Relaxed structures from a DFT study of Ru substituting for Mo at the (211) twin boundary in C11b MoSi2

They can include metastable forms and reference structures, such as a clean host or a free molecule. Learned potentials proposed many of the starting structures, and made any amorphous part.

A periodic cell (Mo53RuSi108), relaxed in r2SCAN with the first 27 atoms held:
162
Lattice="9.3072 3.9741 0 -2.8638 7.9482 0 0 0 25.7905" pbc="T T T"
Si 2.416 1.408 0
Mo 4.375 2.888 0
Si -0.39 4.099 0
Si 6.769 4.099 0
Si 4.564 5.382 0
Mo -0.637 6.862 0
Mo 6.523 6.862 0
Si 1.757 8.073 0
Si 6.712 9.357 0
Si 1.405 5.664 1.226
Si 8.564 5.664 1.226
Si 3.553 9.638 1.226
Mo 1.447 3.079 1.564
Mo 3.594 7.053 1.564
Mo 5.742 11.027 1.564
Si 3.587 4.451 1.991
Si -1.425 8.425 1.991
Si 5.735 8.425 1.991
Si 3.587 4.451 23.8
Si -1.425 8.425 23.8
Si 5.735 8.425 23.8
Mo 1.447 3.079 24.226
Mo 3.594 7.053 24.226
Mo 5.742 11.027 24.226
Si 1.405 5.664 24.564
Si 8.564 5.664 24.564
Si 3.553 9.638 24.564
Si 3.619 1.919 2.443
Si -1.394 5.893 2.445
Si 5.765 5.894 2.446
Mo 5.725 3.321 2.95
Mo 0.713 7.294 2.947
Mo 7.872 7.294 2.949
Si 0.698 4.712 3.425
Si 7.858 4.713 3.426
Si 2.847 8.686 3.426
Si 0.731 2.183 3.846
Si 2.88 6.159 3.848
Si 5.027 10.132 3.849
Mo 2.874 3.578 4.334
Mo -2.139 7.552 4.333
Mo 5.021 7.553 4.335
Si 5.018 4.989 4.834
Si 0.008 8.961 4.827
Si 7.164 8.962 4.832
Si 5.034 2.451 5.257
Si 0.022 6.423 5.252
Si 7.178 6.424 5.259
Mo 0.018 3.844 5.757
Mo 7.177 3.845 5.761
Mo 2.165 7.818 5.759
Si 0.014 1.264 6.217
Si 2.165 5.238 6.216
Si 4.31 9.213 6.223
Si 2.171 2.707 6.675
Si 4.315 6.68 6.69
Si 6.46 10.653 6.686
Mo -0.7 8.073 7.147
Mo 4.31 4.101 7.153
Mo 6.459 8.074 7.154
Si -0.702 5.486 7.639
Si 1.449 9.468 7.649
Si 6.456 5.494 7.657
Si -0.692 2.95 8.081
Si 6.473 2.961 8.081
Si 1.463 6.929 8.074
Mo 1.451 4.353 8.58
Mo 8.626 4.37 8.586
Mo 3.605 8.34 8.581
Si 1.472 1.778 9.013
Si 3.596 5.759 9.063
Si 5.745 9.741 9.068
Si -1.371 7.185 9.449
Si 3.63 3.23 9.486
Si 5.776 7.211 9.494
Mo -1.391 4.632 9.953
Mo 5.76 4.626 9.958
Mo 0.745 8.594 9.954
Si 0.703 6.031 10.458
Si 7.863 6.01 10.503
Si 2.855 10.001 10.461
Si 0.74 3.497 10.883
Si 7.914 3.52 10.933
Si 2.883 7.469 10.923
Ru 0.824 0.856 11.22
Mo 2.859 4.854 11.339
Mo 5.03 8.854 11.352
Si 2.9 2.275 11.687
Si -2.09 6.269 11.679
Si 5.043 6.262 11.678
Si -0.287 2.499 12.806
Si 4.666 3.844 12.943
Mo -0.069 5.026 12.867
Mo 6.991 5.096 12.933
Si 1.872 6.533 12.899
Si -0.316 7.845 12.873
Mo 2.068 9.028 12.896
Si 4.004 10.538 12.891
Si 6.83 7.818 13
Si 2.857 2.294 14.108
Si -2.18 6.26 14.088
Si 4.988 6.26 14.135
Mo 0.681 0.886 14.418
Mo 2.821 4.873 14.473
Mo 4.949 8.851 14.472
Si 0.678 3.485 14.853
Si 7.84 3.509 14.881
Si 2.83 7.472 14.896
Si 0.66 6.025 15.331
Si 7.809 6.035 15.319
Si 2.802 10.008 15.344
Mo -1.45 4.63 15.81
Mo 5.705 4.63 15.846
Mo 0.696 8.603 15.832
Si 3.575 3.233 16.317
Si -1.43 7.207 16.301
Si 5.722 7.213 16.321
Si 1.402 1.788 16.723
Si 3.548 5.765 16.748
Si 5.696 9.742 16.737
Mo 1.405 4.368 17.219
Mo 8.576 4.373 17.212
Mo 3.554 8.344 17.232
Si -0.73 2.961 17.709
Si 6.429 2.962 17.72
Si 1.416 6.932 17.719
Si -0.743 5.498 18.139
Si 6.42 5.499 18.147
Si 1.404 9.472 18.143
Mo 4.275 4.104 18.646
Mo -0.738 8.078 18.637
Mo 6.427 8.081 18.64
Si 2.131 2.709 19.103
Si 4.281 6.684 19.11
Si 6.43 10.659 19.104
Si -0.016 1.269 19.569
Si 2.129 5.241 19.571
Si 4.279 9.217 19.574
Mo -0.012 3.846 20.034
Mo 7.15 3.848 20.035
Mo 2.136 7.82 20.038
Si 5.007 2.452 20.535
Si -0.004 6.427 20.533
Si 7.156 6.427 20.535
Si 4.995 4.991 20.96
Si -0.017 8.965 20.956
Si 7.143 8.966 20.958
Mo 2.855 3.58 21.457
Mo -2.157 7.555 21.457
Mo 5.004 7.555 21.458
Si 0.716 2.186 21.942
Si 2.863 6.16 21.942
Si 5.012 10.134 21.943
Si 0.685 4.714 22.364
Si 7.846 4.714 22.365
Si 2.833 8.688 22.366
Mo 5.714 3.321 22.844
Mo 0.701 7.294 22.844
Mo 7.861 7.295 22.844
Si 3.609 1.919 23.341
Si -1.402 5.894 23.341
Si 5.757 5.894 23.342

A periodic cell (Mo53RuSi108), relaxed in r2SCAN with the first 27 atoms held:
162
Lattice="9.3072 3.9741 0 -2.8638 7.9482 0 0 0 25.7905" pbc="T T T"
Si 2.416 1.408 0
Mo 4.375 2.888 0
Si -0.39 4.099 0
Si 6.769 4.099 0
Si 4.564 5.382 0
Mo -0.637 6.862 0
Mo 6.523 6.862 0
Si 1.757 8.073 0
Si 6.712 9.357 0
Si 1.405 5.664 1.226
Si 8.564 5.664 1.226
Si 3.553 9.638 1.226
Mo 1.447 3.079 1.564
Mo 3.594 7.053 1.564
Mo 5.742 11.027 1.564
Si 3.587 4.451 1.991
Si -1.425 8.425 1.991
Si 5.735 8.425 1.991
Si 3.587 4.451 23.8
Si -1.425 8.425 23.8
Si 5.735 8.425 23.8
Mo 1.447 3.079 24.226
Mo 3.594 7.053 24.226
Mo 5.742 11.027 24.226
Si 1.405 5.664 24.564
Si 8.564 5.664 24.564
Si 3.553 9.638 24.564
Si 3.617 1.919 2.439
Si -1.395 5.894 2.442
Si 5.765 5.894 2.441
Mo 0.71 7.294 2.95
Mo 7.87 7.295 2.95
Mo 5.722 3.321 2.95
Si 0.695 4.712 3.422
Si 7.856 4.713 3.424
Si 2.844 8.685 3.421
Si 0.728 2.185 3.845
Si 2.878 6.159 3.842
Si 5.026 10.133 3.845
Mo 2.869 3.58 4.336
Mo -2.14 7.555 4.34
Mo 5.018 7.554 4.335
Si 5.015 4.99 4.826
Si 0.002 8.964 4.826
Si 7.161 8.963 4.829
Si 5.03 2.454 5.247
Si 0.017 6.425 5.252
Si 7.175 6.426 5.254
Mo 0.012 3.847 5.759
Mo 7.173 3.847 5.76
Mo 2.159 7.82 5.758
Si 0.011 1.266 6.216
Si 2.158 5.237 6.208
Si 4.307 9.215 6.213
Si 2.161 2.709 6.684
Si 4.311 6.683 6.68
Si 6.458 10.656 6.684
Mo 4.303 4.096 7.155
Mo -0.691 8.082 7.172
Mo 6.451 8.077 7.154
Si -0.708 5.495 7.648
Si 6.452 5.495 7.648
Si 1.45 9.474 7.612
Si -0.701 2.958 8.074
Si 6.465 2.961 8.072
Si 1.458 6.921 8.059
Mo 1.456 4.366 8.576
Mo 8.619 4.367 8.578
Mo 3.573 8.343 8.575
Si 1.434 1.792 9.045
Si 3.591 5.771 9.048
Si 5.739 9.733 9.056
Si 3.627 3.248 9.471
Si -1.393 7.196 9.479
Si 5.772 7.207 9.488
Mo -1.394 4.636 9.95
Mo 5.749 4.621 9.947
Ru 0.755 8.613 9.898
Si 0.698 6.022 10.462
Si 7.863 6.023 10.467
Si 2.856 10.005 10.453
Si 0.737 3.482 10.912
Si 7.893 3.493 10.914
Si 2.887 7.459 10.907
Mo 0.771 0.878 11.329
Mo 2.868 4.856 11.314
Mo 5.002 8.839 11.326
Si 2.914 2.251 11.664
Si -2.096 6.256 11.7
Si 5.054 6.254 11.692
Si -0.267 2.554 12.886
Si 4.682 3.846 12.93
Mo -0.074 5.051 12.892
Mo 7.089 5.051 12.891
Si 1.875 6.531 12.873
Si 6.829 7.814 12.934
Mo 2.058 9.021 12.856
Si 4.018 10.511 12.892
Si -0.339 7.79 13.049
Si 2.842 2.287 14.108
Si -2.182 6.251 14.112
Si 4.997 6.256 14.105
Mo 0.66 0.891 14.477
Mo 2.813 4.862 14.454
Mo 4.958 8.834 14.463
Si 0.678 3.49 14.895
Si 7.84 3.489 14.892
Si 2.831 7.457 14.89
Si 0.651 6.02 15.333
Si 7.812 6.024 15.343
Si 2.806 9.993 15.341
Mo -1.454 4.622 15.831
Mo 5.705 4.619 15.826
Mo 0.693 8.589 15.81
Si 3.575 3.227 16.313
Si -1.442 7.198 16.322
Si 5.722 7.2 16.315
Si 1.398 1.783 16.745
Si 3.547 5.755 16.739
Si 5.692 9.73 16.744
Mo 1.407 4.362 17.225
Mo 8.564 4.362 17.23
Mo 3.55 8.336 17.224
Si -0.735 2.953 17.723
Si 6.426 2.953 17.722
Si 1.414 6.926 17.719
Si -0.744 5.489 18.148
Si 6.414 5.49 18.146
Si 1.403 9.464 18.146
Mo 4.273 4.097 18.639
Mo -0.736 8.073 18.64
Mo 6.42 8.072 18.641
Si 2.131 2.704 19.11
Si 4.278 6.677 19.11
Si 6.426 10.652 19.111
Si -0.019 1.262 19.576
Si 2.129 5.237 19.575
Si 4.276 9.21 19.576
Mo -0.014 3.842 20.037
Mo 7.145 3.841 20.038
Mo 2.134 7.815 20.036
Si 5.005 2.448 20.537
Si -0.006 6.422 20.537
Si 7.153 6.422 20.537
Si 4.993 4.986 20.96
Si -0.018 8.961 20.961
Si 7.141 8.96 20.961
Mo 2.854 3.578 21.457
Mo -2.158 7.552 21.457
Mo 5.001 7.551 21.458
Si 0.715 2.183 21.945
Si 2.862 6.157 21.945
Si 5.01 10.131 21.945
Si 0.684 4.711 22.368
Si 7.843 4.711 22.367
Si 2.832 8.685 22.367
Mo 5.711 3.318 22.844
Mo 0.7 7.292 22.844
Mo 7.86 7.292 22.844
Si 3.608 1.918 23.344
Si -1.403 5.892 23.344
Si 5.756 5.892 23.344

A periodic cell (Mo53RuSi108), relaxed in r2SCAN with the first 27 atoms held:
162
Lattice="9.3072 3.9741 0 -2.8638 7.9482 0 0 0 25.7905" pbc="T T T"
Si 2.416 1.408 0
Mo 4.375 2.888 0
Si -0.39 4.099 0
Si 6.769 4.099 0
Si 4.564 5.382 0
Mo -0.637 6.862 0
Mo 6.523 6.862 0
Si 1.757 8.073 0
Si 6.712 9.357 0
Si 1.405 5.664 1.226
Si 8.564 5.664 1.226
Si 3.553 9.638 1.226
Mo 1.447 3.079 1.564
Mo 3.594 7.053 1.564
Mo 5.742 11.027 1.564
Si 3.587 4.451 1.991
Si -1.425 8.425 1.991
Si 5.735 8.425 1.991
Si 3.587 4.451 23.8
Si -1.425 8.425 23.8
Si 5.735 8.425 23.8
Mo 1.447 3.079 24.226
Mo 3.594 7.053 24.226
Mo 5.742 11.027 24.226
Si 1.405 5.664 24.564
Si 8.564 5.664 24.564
Si 3.553 9.638 24.564
Si 3.613 1.919 2.447
Si -1.398 5.893 2.446
Si 5.761 5.893 2.446
Mo 5.718 3.32 2.948
Mo 0.707 7.294 2.948
Mo 7.866 7.294 2.947
Si 0.692 4.713 3.425
Si 7.851 4.712 3.425
Si 2.84 8.686 3.425
Si 0.724 2.184 3.848
Si 2.871 6.158 3.848
Si 5.019 10.132 3.847
Mo 2.864 3.579 4.334
Mo -2.147 7.553 4.335
Mo 5.011 7.552 4.333
Si 5.005 4.988 4.833
Si -0.006 8.963 4.833
Si 7.154 8.962 4.831
Si 5.018 2.449 5.257
Si 0.008 6.425 5.256
Si 7.167 6.423 5.255
Mo 0.002 3.844 5.755
Mo 7.161 3.842 5.755
Mo 2.15 7.818 5.757
Si -0.002 1.264 6.219
Si 2.146 5.239 6.218
Si 4.295 9.212 6.216
Si 2.15 2.707 6.685
Si 4.297 6.68 6.683
Si 6.446 10.654 6.684
Mo 6.441 8.074 7.148
Mo 4.293 4.099 7.154
Mo -0.716 8.077 7.156
Si -0.723 5.494 7.647
Si 6.436 5.49 7.648
Si 1.424 9.469 7.656
Si -0.711 2.953 8.07
Si 6.449 2.956 8.073
Si 1.436 6.933 8.078
Mo 1.434 4.366 8.567
Mo 8.588 4.363 8.567
Mo 3.579 8.339 8.572
Si 3.577 5.757 9.046
Si 1.424 1.786 9.054
Si 5.72 9.734 9.052
Si 3.6 3.228 9.504
Si -1.411 7.204 9.481
Si 5.758 7.201 9.477
Mo -1.424 4.622 9.953
Mo 5.731 4.618 9.966
Mo 0.722 8.6 9.986
Si 0.681 6.023 10.449
Si 7.843 6.021 10.455
Si 2.834 9.987 10.452
Si 0.712 3.492 10.902
Si 7.866 3.482 10.916
Si 2.874 7.458 10.889
Mo 0.692 0.88 11.328
Mo 2.844 4.887 11.331
Mo 5.011 8.83 11.337
Si 2.842 2.304 11.733
Si -2.128 6.248 11.675
Si 5.049 6.27 11.684
Si -0.266 2.564 12.895
Si 4.694 3.912 12.899
Mo 7.095 5.041 12.895
Mo -0.075 5.055 12.895
Si 1.866 6.561 12.895
Si -0.341 7.807 12.897
Si 6.848 7.796 12.897
Ru 2.105 8.974 12.895
Si 3.986 10.485 12.895
Si 2.838 2.307 14.058
Si -2.129 6.249 14.116
Si 5.047 6.271 14.107
Mo 0.69 0.88 14.462
Mo 2.841 4.889 14.462
Mo 5.008 8.831 14.453
Si 0.709 3.493 14.889
Si 7.864 3.483 14.875
Si 2.871 7.46 14.902
Si 0.679 6.024 15.342
Si 7.841 6.022 15.336
Si 2.831 9.989 15.339
Mo -1.427 4.622 15.837
Mo 5.729 4.62 15.825
Mo 0.719 8.601 15.804
Si 3.597 3.229 16.288
Si -1.413 7.205 16.31
Si 5.755 7.203 16.315
Si 1.421 1.787 16.737
Si 3.575 5.759 16.745
Si 5.718 9.736 16.739
Mo 1.431 4.367 17.224
Mo 8.586 4.364 17.224
Mo 3.577 8.341 17.219
Si -0.713 2.954 17.72
Si 6.447 2.958 17.718
Si 1.434 6.934 17.713
Si -0.725 5.495 18.144
Si 6.434 5.492 18.143
Si 1.422 9.47 18.134
Mo 4.291 4.101 18.637
Mo -0.718 8.078 18.634
Mo 6.439 8.075 18.642
Si 2.148 2.708 19.105
Si 4.296 6.681 19.108
Si 6.444 10.655 19.106
Si -0.003 1.265 19.571
Si 2.144 5.24 19.572
Si 4.294 9.213 19.574
Mo 0.001 3.845 20.036
Mo 7.159 3.843 20.035
Mo 2.148 7.819 20.033
Si 5.017 2.45 20.534
Si 0.007 6.425 20.534
Si 7.166 6.424 20.535
Si 5.004 4.989 20.957
Si -0.007 8.964 20.957
Si 7.153 8.963 20.96
Mo 2.864 3.58 21.456
Mo -2.147 7.554 21.456
Mo 5.011 7.553 21.458
Si 0.723 2.185 21.943
Si 2.871 6.159 21.942
Si 5.019 10.133 21.943
Si 0.691 4.713 22.365
Si 7.851 4.713 22.365
Si 2.839 8.687 22.365
Mo 5.718 3.32 22.843
Mo 0.707 7.295 22.843
Mo 7.866 7.294 22.843
Si 3.613 1.919 23.343
Si -1.398 5.894 23.344
Si 5.761 5.893 23.343

A slab (Mo53RuSi108), relaxed in r2SCAN with the first 27 atoms held:
162
Lattice="9.3072 3.9741 0 -2.8638 7.9482 0 0 0 37.88" pbc="T T F"
Si 3.594 4.459 16.245
Si -1.418 8.433 16.245
Si 5.742 8.433 16.245
Mo 1.453 3.088 16.674
Mo 3.601 7.062 16.674
Mo 5.749 11.036 16.674
Si 1.408 5.668 17.004
Si 8.568 5.668 17.004
Si 3.556 9.642 17.004
Si 2.414 1.414 18.241
Mo 4.373 2.893 18.238
Si -0.395 4.103 18.222
Si 6.764 4.103 18.222
Si 4.562 5.388 18.241
Mo -0.639 6.867 18.238
Mo 6.521 6.867 18.238
Si 1.752 8.077 18.222
Si 6.71 9.362 18.241
Si 1.387 5.667 19.472
Si 8.547 5.667 19.472
Si 3.535 9.641 19.472
Mo 1.431 3.083 19.799
Mo 3.579 7.056 19.799
Mo 5.727 11.031 19.799
Si 3.576 4.454 20.228
Si -1.435 8.428 20.228
Si 5.724 8.428 20.228
Si 2.619 2.274 6.528
Si 4.806 6.326 6.489
Si 6.975 10.396 6.549
Mo 2.819 4.798 6.966
Mo 4.995 8.825 6.969
Ru 0.682 0.858 7.166
Si 0.652 3.481 7.37
Si 7.831 3.534 7.36
Si 2.836 7.472 7.376
Si 0.755 5.977 7.829
Si 7.904 5.99 7.832
Si 2.9 9.962 7.826
Mo 5.744 4.646 8.286
Mo -1.429 4.659 8.287
Mo 0.737 8.606 8.289
Si 3.604 3.219 8.67
Si -1.384 7.195 8.734
Si 5.745 7.207 8.665
Si 1.441 1.808 9.242
Si 3.572 5.765 9.188
Si 5.72 9.753 9.207
Mo 1.428 4.36 9.714
Mo 8.585 4.367 9.728
Mo 3.585 8.339 9.712
Si 6.453 2.97 10.149
Si -0.715 2.968 10.155
Si 1.446 6.937 10.155
Si -0.71 5.501 10.592
Si 6.443 5.509 10.578
Si 1.434 9.48 10.577
Mo 4.305 4.108 11.078
Mo -0.701 8.084 11.09
Mo 6.456 8.085 11.083
Si 2.167 2.713 11.568
Si 4.31 6.686 11.552
Si 6.456 10.662 11.56
Si 0.005 1.278 12.027
Si 2.157 5.251 12.024
Si 4.301 9.226 12.022
Mo 0.009 3.852 12.501
Mo 7.164 3.852 12.502
Mo 2.158 7.825 12.499
Si 5.031 2.457 12.979
Si 0.019 6.43 12.985
Si 7.174 6.431 12.982
Si 5.015 4.997 13.397
Si 0.006 8.969 13.406
Si 7.161 8.97 13.4
Mo 2.876 3.588 13.908
Mo -2.135 7.562 13.91
Mo 5.023 7.562 13.906
Si 0.732 2.192 14.392
Si 2.881 6.168 14.389
Si 5.028 10.142 14.388
Si 0.699 4.722 14.81
Si 7.858 4.722 14.808
Si 2.847 8.697 14.808
Mo 5.724 3.33 15.301
Mo 0.715 7.305 15.301
Mo 7.874 7.304 15.3
Si 3.62 1.927 15.791
Si -1.392 5.901 15.79
Si 5.767 5.901 15.789
Si 3.602 1.923 20.686
Si -1.41 5.897 20.686
Si 5.75 5.897 20.686
Mo 5.707 3.325 21.182
Mo 0.696 7.299 21.182
Mo 7.855 7.299 21.182
Si 0.68 4.716 21.666
Si 7.839 4.716 21.666
Si 2.828 8.69 21.666
Si 0.713 2.186 22.085
Si 2.861 6.16 22.085
Si 5.008 10.134 22.085
Mo 2.853 3.581 22.562
Mo -2.159 7.555 22.562
Mo 5 7.556 22.562
Si 4.992 4.995 23.072
Si -0.02 8.969 23.072
Si 7.14 8.969 23.072
Si 5.009 2.453 23.489
Si -0.002 6.427 23.489
Si 7.157 6.427 23.489
Mo -0.009 3.848 23.986
Mo 7.15 3.848 23.986
Mo 2.139 7.822 23.986
Si -0.012 1.27 24.459
Si 2.136 5.243 24.459
Si 4.284 9.218 24.459
Si 2.135 2.706 24.927
Si 4.283 6.68 24.927
Si 6.43 10.654 24.927
Mo 4.28 4.103 25.375
Mo -0.731 8.078 25.375
Mo 6.428 8.078 25.375
Si -0.726 5.503 25.856
Si 6.433 5.503 25.856
Si 1.422 9.477 25.856
Si -0.726 2.959 26.327
Si 6.434 2.959 26.327
Si 1.422 6.933 26.327
Mo 1.423 4.359 26.794
Mo 8.582 4.359 26.794
Mo 3.571 8.333 26.794
Si 1.41 1.783 27.302
Si 3.558 5.757 27.301
Si 5.706 9.731 27.301
Si 3.562 3.216 27.734
Si -1.449 7.191 27.734
Si 5.71 7.191 27.734
Mo -1.454 4.616 28.161
Mo 5.705 4.616 28.161
Mo 0.694 8.59 28.161
Si 0.686 6.023 28.678
Si 7.846 6.023 28.678
Si 2.834 9.997 28.678
Si 0.72 3.471 29.203
Si 7.88 3.471 29.203
Si 2.868 7.445 29.203
Mo 0.696 0.912 29.584
Mo 2.844 4.886 29.584
Mo 4.992 8.86 29.584
Si 2.867 2.253 30.056
Si -2.144 6.227 30.056
Si 5.015 6.227 30.056
Si 4.951 3.743 30.501
Si -0.061 7.717 30.501
Si 7.098 7.717 30.501
Mo -0.05 5.076 30.896
Mo 7.11 5.076 30.896
Mo 2.098 9.05 30.896
Si -0.203 2.608 31.382
Si 1.945 6.582 31.382
Si 4.092 10.556 31.382

A slab (Mo53RuSi108), relaxed in r2SCAN with the first 27 atoms held:
162
Lattice="9.3072 3.9741 0 -2.8638 7.9482 0 0 0 37.88" pbc="T T F"
Si 3.594 4.459 16.245
Si -1.418 8.433 16.245
Si 5.742 8.433 16.245
Mo 1.453 3.088 16.674
Mo 3.601 7.062 16.674
Mo 5.749 11.036 16.674
Si 1.408 5.668 17.004
Si 8.568 5.668 17.004
Si 3.556 9.642 17.004
Si 2.414 1.414 18.241
Mo 4.373 2.893 18.238
Si -0.395 4.103 18.222
Si 6.764 4.103 18.222
Si 4.562 5.388 18.241
Mo -0.639 6.867 18.238
Mo 6.521 6.867 18.238
Si 1.752 8.077 18.222
Si 6.71 9.362 18.241
Si 1.387 5.667 19.472
Si 8.547 5.667 19.472
Si 3.535 9.641 19.472
Mo 1.431 3.083 19.799
Mo 3.579 7.056 19.799
Mo 5.727 11.031 19.799
Si 3.576 4.454 20.228
Si -1.435 8.428 20.228
Si 5.724 8.428 20.228
Si 2.681 2.358 6.499
Si 4.829 6.332 6.499
Si 6.977 10.306 6.499
Mo 0.689 0.852 6.986
Mo 2.837 4.826 6.986
Mo 4.984 8.8 6.986
Si 0.677 3.493 7.381
Si 7.836 3.493 7.381
Si 2.824 7.467 7.381
Si 0.742 5.976 7.827
Si 7.901 5.976 7.827
Si 2.889 9.951 7.827
Mo -1.43 4.635 8.3
Mo 5.729 4.635 8.3
Mo 0.718 8.609 8.3
Si 3.605 3.22 8.677
Si -1.407 7.194 8.677
Si 5.753 7.194 8.677
Si 1.425 1.798 9.206
Si 3.572 5.772 9.206
Si 5.72 9.746 9.206
Mo 1.432 4.366 9.72
Mo 8.592 4.366 9.72
Mo 3.58 8.34 9.72
Si -0.712 2.965 10.149
Si 6.447 2.965 10.15
Si 1.436 6.939 10.149
Si -0.715 5.507 10.583
Si 6.445 5.507 10.583
Si 1.433 9.481 10.583
Mo 4.307 4.109 11.089
Mo -0.705 8.084 11.089
Mo 6.455 8.084 11.089
Si 2.161 2.71 11.556
Si 4.309 6.684 11.556
Si 6.456 10.658 11.556
Si 0.007 1.279 12.023
Si 2.155 5.253 12.023
Si 4.303 9.227 12.023
Mo 0.007 3.852 12.501
Mo 7.167 3.852 12.501
Mo 2.155 7.826 12.501
Si 5.029 2.456 12.98
Si 0.017 6.43 12.98
Si 7.177 6.43 12.98
Si 5.014 4.998 13.399
Si 0.002 8.972 13.399
Si 7.162 8.972 13.399
Mo 2.875 3.588 13.909
Mo -2.136 7.562 13.909
Mo 5.023 7.562 13.909
Si 0.732 2.192 14.389
Si 2.88 6.166 14.389
Si 5.028 10.141 14.389
Si 0.699 4.723 14.807
Si 7.858 4.723 14.807
Si 2.847 8.697 14.807
Mo 5.726 3.33 15.302
Mo 0.714 7.305 15.302
Mo 7.874 7.304 15.302
Si 3.619 1.927 15.787
Si -1.392 5.901 15.787
Si 5.767 5.901 15.787
Si 3.603 1.924 20.682
Si -1.409 5.898 20.683
Si 5.75 5.898 20.684
Mo 5.706 3.325 21.184
Mo 0.697 7.299 21.184
Mo 7.856 7.299 21.185
Si 0.679 4.716 21.664
Si 7.838 4.715 21.665
Si 2.827 8.69 21.666
Si 0.713 2.186 22.081
Si 2.861 6.161 22.085
Si 5.008 10.134 22.084
Mo 2.852 3.582 22.565
Mo -2.16 7.556 22.563
Mo 5 7.556 22.565
Si 4.992 4.995 23.071
Si -0.019 8.967 23.067
Si 7.139 8.968 23.069
Si 5.01 2.455 23.49
Si -0.002 6.428 23.487
Si 7.155 6.428 23.488
Mo -0.008 3.85 23.99
Mo 7.149 3.848 23.987
Mo 2.139 7.822 23.992
Si -0.013 1.269 24.452
Si 2.137 5.245 24.458
Si 4.283 9.216 24.462
Si 2.139 2.711 24.916
Si 4.281 6.682 24.93
Si 6.43 10.654 24.922
Mo 4.278 4.105 25.379
Mo -0.73 8.078 25.374
Mo 6.43 8.079 25.378
Si -0.726 5.499 25.851
Si 6.432 5.505 25.854
Si 1.421 9.478 25.858
Si -0.727 2.962 26.328
Si 6.433 2.961 26.328
Si 1.423 6.939 26.332
Mo 1.418 4.353 26.808
Mo 8.583 4.359 26.789
Mo 3.568 8.334 26.807
Si 1.415 1.785 27.252
Si 3.559 5.758 27.311
Si 5.706 9.732 27.303
Si 3.565 3.223 27.736
Si -1.448 7.181 27.713
Si 5.709 7.193 27.736
Mo -1.447 4.622 28.172
Mo 5.711 4.622 28.163
Mo 0.671 8.594 28.171
Si 0.685 6.035 28.686
Si 7.855 6.015 28.673
Si 2.836 9.996 28.692
Si 0.728 3.461 29.188
Si 7.9 3.482 29.181
Si 2.87 7.453 29.231
Ru 0.72 0.931 29.455
Mo 2.837 4.881 29.595
Mo 5.023 8.884 29.591
Si 2.866 2.272 30.057
Si -2.122 6.215 30.087
Si 5.029 6.223 30.074
Si 4.962 3.755 30.517
Si -0.117 7.74 30.512
Si 7.109 7.699 30.507
Mo -0.03 5.049 30.896
Mo 7.141 5.061 30.891
Mo 2.058 9.067 30.903
Si -0.189 2.564 31.379
Si 1.884 6.612 31.425
Si 4.099 10.537 31.39
